Computed values

* RuRhCo(100) surface in I4mm, 9.2-Å-thick slab: HSE (remark: doubtful) work function φ 4.47 eV
* Li2O, (311) film, about 14 Å thick: GGA-PBEsol unit-cell parameter a 3.238 Å, lattice constant b 10.74 Å, mean NN distance 1.888 Å, z_max − z_min of the atomic positions 12.85 Å
* Mo₂STe₃ in C2/m, isolated sheet, layer count 3: rVV10 theoretical energy gap 0.47 eV
* YAuSi in P6̄2m: HSE12 DOS near E_F (about ±0.2 eV) 0.112 states/eV per atom
* ZrTi2VN4 in R-3m: r²SCAN ΔE_f -1.70 eV per atom
* YPSe₄, Sb_P defect in a sheet, on 1 of 6 sublattice sites: HISS+SOC theoretical largest eigenvalue gap in the neighborhood of the Fermi level 2.535 eV, theoretical energy separation between the highest filled and lowest empty states 2.535 eV
* TiCoPtAl in R3m: HSE theoretical largest eigenvalue gap in the neighborhood of the Fermi level 0.559 eV, theoretical energy separation between the highest filled and lowest empty states 0.559 eV, maximum local spin moment 1.853 μB
* YCuP(112̄0) surface in P6̄m2, 5.8-Å-thick slab: HISS work function φ 3.73 eV